DFT results

Q: What does GGA-PBE give for TbAuIn [P-62m] (remark: 4f moments left out)?
A: The total magnetic moment per atom is 0.00 μB/atom.

Task: estimate the r²SCAN result for NiPd4In5 [P4/mmm].
Answer: total magnetic moment per atom 0.00 μB/atom

Task: estimate the r²SCAN result for MgGe3O6 [No. 148].
Answer: total magnetic moment per atom 0.00 μB/atom

Q: What does r²SCAN give for CaRuCuGa [No. 160]?
A: The total magnetic moment per atom is 0.00 μB/atom.

Q: What does r²SCAN give for TiCoSi [No. 189]?
A: The total magnetic moment per atom is 0.00 μB/atom.

Task: estimate the GGA-PBE result for CsNbCl3 [No. 194].
Answer: total magnetic moment per atom 0.60 μB/atom

Task: estimate the GGA-PBE result for BaMgPb [No. 129].
Answer: total magnetic moment per atom 0.00 μB/atom

Task: estimate the r²SCAN result for YCo2Si2 [No. 139].
Answer: total magnetic moment per atom 0.00 μB/atom